First-principles data

optB88-vdW gives tetragonal ordered Rb₀.₅K₀.₅NaSe₀.₇₅S₀.₂₅ (space group #107) (remark: doubtful: it includes the strain energy of another functional's geometry) a ΔHf of -1.21 eV atom⁻¹.